Pt2GeSi [Pmn21]; r²SCAN; occupied Pt d-band center -4.73 eV
Pt2BeSi [Pmn21]; r²SCAN; occupied Pt d-band center -4.09 eV
NbPt3 [Pm-3m]; r²SCAN; occupied Pt d-band center -4.40 eV